We ran r2SCAN+SOC on the (11-20) surface of trigonal NbWSi2C4 (space group P3m1) (6.3 Å film) (remark: doubtful: it includes the strain energy of another functional's geometry) and found that its γ_surf is 1.96 J m-2.

We ran DFT-r2SCAN on the (10-11) surface of trigonal RaCa2As2 (space group P-3m1) (11.2 Å film) and found that its γ_surf is 0.46 J m-2.

When the (100) surface of tetragonal Sc2Zn (space group I4/mmm) (4.9 Å film) is calculated with DFT-r2SCAN, the γ_surf is 1.45 J m-2.

We ran DFT-r2SCAN on the (001) surface of tetragonal Hf2NbC3 (space group I4/mmm) (20.4 Å film) and found that its γ_surf is 1.84 J m-2.

We ran DFT-r2SCAN on the (100) surface of orthorhombic BaRu2Ge2 (space group Fddd) (6.3 Å film) and found that its γ_surf is 1.38 J m-2.

We ran PBEsol+SOC on the (111) surface of cubic Tl2ReCl6 (space group Fm-3m) (5.6 Å film) (remark: not the ground state; doubtful: it includes the strain energy of another functional's geometry) and found that its γ_surf is 0.04 J m-2.

When the (110) surface of MoAs2 (space group Cmc21) (9.3 Å film) is calculated with DFT-r2SCAN, the γ_surf is 1.57 J m-2.

We ran WC on the (110) surface of cubic AgSnSb (space group F-43m) (11.9 Å film) (remark: doubtful: it includes the strain energy of another functional's geometry) and found that its γ_surf is 0.52 J m-2.

We ran PET-OMat-S (machine-learned potential) on the (11-20) surface of hexagonal Ti4AuC2As (space group P-6m2) (7.7 Å film) and found that its γ_surf is 1.94 J m-2.

When the (101) surface of tetragonal Sc4Co (space group I4/m) (11.9 Å film) is calculated with DFT-PBEsol, the γ_surf is 1.64 J m-2.

We ran DFT-HSE06 on the (110) surface of Cu8Sn (space group I4/mmm) (11.0 Å film) (remark: doubtful: it includes the strain energy of another functional's geometry) and found that its γ_surf is 1.54 J m-2.

We ran DFT (LDA) on the (11-20) surface of trigonal CoPt2Ni2Si4 (space group P3m1) (7.8 Å film) (remark: doubtful: it includes the strain energy of another functional's geometry) and found that its γ_surf is 1.88 J m-2.